UCrO4 (space group P21/c), (001) surface, 8.0 Å film / r²SCAN (remark: doubtful) / E_vac − E_CBM: 3.17 eV
ZrF4 (space group P21/c), (001) surface, 3.8 Å film / sX-LDA / E_vac − E_CBM: 5.56 eV
Al2SbBi, (110) film, about 9 Å thick, with P for the outermost Bi / HSE / E_vac − E_CBM: 3.98 eV
RbAgO2 (space group C2/c), (100) surface, 9.8 Å film / HSE / E_vac − E_CBM: 4.21 eV
Cs3TaO4 (space group I-42m), (100) surface, 12.2-Å-thick slab / r2SCAN+D3(BJ)-ATM / E_vac − E_CBM: 1.08 eV
In2GaAlSe6 (space group C2/c), (001) surface, 10.5 Å film / HSE / E_vac − E_CBM: 4.22 eV
BaAgBi (space group P4/nmm), (100) surface, 10.0-Å-thick slab / r²SCAN / E_vac − E_CBM: 2.81 eV
ZnSnSbBi, (11-20) film, about 9 Å thick (on the ordered crystal's own axes), with P for the outermost Bi / DFT-LDA / E_vac − E_CBM: 4.54 eV
In6Ga2TeSe7, substitutional Hg impurity at the In site (site 3 of 6) in a sheet, site fraction 1/12 / r2SCAN+D3(BJ) / E_vac − E_CBM: 5.66 eV
β-barium hexafluorozirconate, (110) surface, 6.3-Å-thick slab / HSE / E_vac − E_CBM: 1.12 eV
cadmium oxide (space group I4/m), (101) surface, 10.4-Å-thick slab / LAK / E_vac − E_CBM: 4.75 eV
monoclinic lutetium oxide, (100) surface, 17.9-Å-thick slab / GGA-PBEsol / E_vac − E_CBM: 1.89 eV [expt.: Lu2O3 (Ia-3): electron affinity 2 eV]
Re2SSe3 (space group P-1), sheet, 3 layers / r2SCAN+D3(BJ) / E_vac − E_CBM: 4.17 eV
Zr2SSe3 (space group Pmn2_1), sheet, 1L / r2SCAN+rVV10 / E_vac − E_CBM: 5.20 eV
ZnAl4As4Se (space group R3m), (11-20) surface, 4.0-Å-thick slab / sX-LDA / E_vac − E_CBM: 3.75 eV
strontium dithionate (space group R3), sheet, 1L / GGA-PBEsol / E_vac − E_CBM: 2.26 eV
tin dioxide (space group Fd-3m), (001) surface, 4.5-Å-thick slab / DFT-LDA / E_vac − E_CBM: 5.48 eV [expt.: SnO2 (rutile, P42/mnm): electron affinity 4.5 eV (approximate, from conduction band minimum versus vacuum)]
InGeTe (space group R-3m), sheet, 2-layer slab / TASK / E_vac − E_CBM: 4.65 eV
La2MnNiO6 (space group P2_1/c), (010) surface, 10.8-Å-thick slab / HSE / E_vac − E_CBM: 3.99 eV
In2Al3P3Sb2 (space group R3m), (11-20) surface, 8.3-Å-thick slab / DFT-LDA / E_vac − E_CBM: 4.23 eV
Mg3SSe2 (space group Immm), (100) surface, 5.7-Å-thick slab / HSE / E_vac − E_CBM: 3.93 eV
B2NP (space group Pmc21), (110) surface, 5.0 Å film / HSE12 / E_vac − E_CBM: 2.58 eV
LaZnPO (space group P4/nmm), (100) surface, 6.0-Å-thick slab / HSE / E_vac − E_CBM: 2.73 eV
TeSe2 (space group R-3m), sheet, 2-layer slab / rSCAN / E_vac − E_CBM: 5.22 eV
Hf2VS6 (space group R-3), sheet, 2-layer slab / HSE06+D3(BJ) (remark: doubtful) / E_vac − E_CBM: 5.98 eV
CuInO3 (space group R3m), (11-20) surface, 5.1-Å-thick slab / r²SCAN / E_vac − E_CBM: 5.52 eV
MgCd2Se3 (space group P-3m1), (10-10) surface, 10.3 Å film / r²SCAN / E_vac − E_CBM: 4.43 eV
BaAg2SiSe2Te2 (space group Fmm2), (110) surface, 7.3-Å-thick slab / r²SCAN / E_vac − E_CBM: 3.44 eV
CsRb4I5 (space group R-3m), (11-20) surface, 5.2-Å-thick slab / r²SCAN / E_vac − E_CBM: 1.25 eV
Rb2CdZn2S4 (space group C2/m), (010) surface, 3.9-Å-thick slab / r²SCAN / E_vac − E_CBM: 1.62 eV
TeAsI (space group P2_1/m), sheet, 4-layer slab / r2SCAN+D3(BJ) / E_vac − E_CBM: 4.46 eV
K2LiScCl6 (space group I4/m), (100) surface, 13.8-Å-thick slab / r²SCAN / E_vac − E_CBM: 3.63 eV